Calculated properties

Q: What does DFT-PBEsol give for PuIr3B2 (P6/mmm) (+0.8% biaxial strain in the (0001) plane)?
A: The lattice constant a is 5.663 Å, the lattice constant c is 2.874 Å, the density is 17.52 g/cm³, the mean distance to the nearest neighbour is 2.293 Å, the shortest distance from B to its first shell of neighbours is 2.177 Å and the longest distance from B to its first shell of neighbours is 2.177 Å.

Task: estimate the DFT (r2SCAN) result for CaCu3O4 (Cmmm) (under uniaxial strain of -1.5% in the [010] direction).
Answer: lattice constant a 5.453 Å, lattice constant b 10.67 Å, lattice constant c 3.279 Å, density 5.133 g/cm³, mean distance to the nearest neighbour 1.981 Å and shortest distance from O to its first shell of neighbours 1.907 Å

Task: estimate the DFT (r2SCAN) result for Ba2Bi2O7 (C2/m).
Answer: lattice constant a 7.340 Å, lattice constant b 11.42 Å, lattice constant c 5.850 Å, density 5.598 g/cm³, mean distance to the nearest neighbour 2.111 Å and β of the conventional cell 103.4 °

Q: What does DFT (r2SCAN) give for Hg3ZnS2Te2 (P3m1) (-1.2% (0001) biaxial strain)?
A: The lattice constant a is 4.283 Å, the lattice constant c is 14.38 Å, the density is 7.168 g/cm³, the mean distance to the nearest neighbour is 2.543 Å, the shortest distance from Te to its first shell of neighbours is 2.638 Å and the longest distance from Te to its first shell of neighbours is 2.811 Å.

Task: estimate the DFT-PBEsol result for ZrNbMn2 (I41/amd) (ferromagnetically ordered).
Answer: lattice constant a 6.171 Å, lattice constant c 12.31 Å, density 8.329 g/cm³ and mean distance to the nearest neighbour 2.621 Å

Q: What does hybrid DFT (HSE06) give for Cd3S2Te (Cm) (Cm order)?
A: The lattice constant a is 7.471 Å, the lattice constant b is 12.98 Å, the lattice constant c is 4.321 Å, the density is 5.141 g/cm³ and the mean distance to the nearest neighbour is 2.597 Å.

Q: What does DFT-PBEsol give for SnSi3O8 (C2) (+1.5% biaxial strain in the (001) plane)?
A: The lattice constant a is 7.327 Å, the lattice constant c is 7.235 Å, the density is 2.845 g/cm³, the mean distance to the nearest neighbour is 1.651 Å, the shortest distance from O to its first shell of neighbours is 1.618 Å and the longest distance from O to its first shell of neighbours is 1.635 Å.

Q: What does hybrid DFT (HSE06) give for KAlSe2 (I4/mcm) (-1.2% (001) biaxial strain)?
A: The lattice constant a is 8.023 Å, the lattice constant c is 6.451 Å, the density is 3.584 g/cm³, the mean distance to the nearest neighbour is 2.616 Å, the shortest distance from K to its first shell of neighbours is 3.225 Å and the longest distance from K to its first shell of neighbours is 3.425 Å.

Q: What does DFT-PBEsol give for Ti2CrCoPt2Al2 (Pmmm) (under uniaxial strain of +0.75% in the [100] direction)?
A: The lattice constant a is 4.187 Å, the lattice constant b is 4.274 Å, the lattice constant c is 6.079 Å, the density is 9.933 g/cm³, the mean distance to the nearest neighbour is 2.579 Å and the shortest distance from Al to its first shell of neighbours is 2.572 Å.

Task: estimate the DFT (r2SCAN) result for tetragonal Zn3P2.
Answer: lattice constant a 8.033 Å, lattice constant c 11.32 Å, density 4.694 g/cm³, mean distance to the nearest neighbour 2.342 Å, shortest distance from P to its first shell of neighbours 2.314 Å and longest distance from P to its first shell of neighbours 2.588 Å
Measurements on it find a = 8.1, c = 11.45 Å (tetragonal) and a density of 4.55 g/cm³ (tetragonal, 286 K).

Q: What does DFT (r2SCAN) give for L12 YPt3 (Pm-3m)?
A: The lattice constant a is 4.099 Å, the density is 16.26 g/cm³ and the mean distance to the nearest neighbour is 2.898 Å.
Measurements on it find a = 4.075 Å (ordered Cu3Au type).

Q: What does DFT (r2SCAN) give for Hf2IrSi2 (C2/m) (P = 4 GPa)?
A: The lattice constant a is 9.960 Å, the lattice constant b is 3.938 Å, the lattice constant c is 9.320 Å, the density is 12.51 g/cm³, the mean distance to the nearest neighbour is 2.499 Å and the shortest distance from Hf to its first shell of neighbours is 2.663 Å.